DFT results

## C28H24Cu2N6O12 (#2)
r²SCAN+rVV10 results
avg. Bader charge (N): -0.59 e
avg. Bader charge (H): 0.19 e
avg. Bader charge (Cu): 1.22 e
avg. Bader charge (C): 0.27 e
avg. Bader charge (O): -0.92 e

## Br8LaPb2Tl (#10)
r²SCAN+rVV10 results
avg. Bader charge (Tl): 0.69 e
avg. Bader charge (Pb): 1.23 e
avg. Bader charge (La): 2.02 e
avg. Bader charge (Br): -0.65 e

## ordered LiCd0.5Zn0.5F3 (#146)
r2SCAN results
avg. Bader charge (Li): 0.92 e
avg. Bader charge (Cd): 1.50 e
avg. Bader charge (Zn): 1.51 e
avg. Bader charge (F): -0.81 e

## La6Mg23Ir (Fm-3m)
r2SCAN results
avg. Bader charge (La): 1.13 e
avg. Bader charge (Mg): -0.16 e
avg. Bader charge (Ir): -2.08 e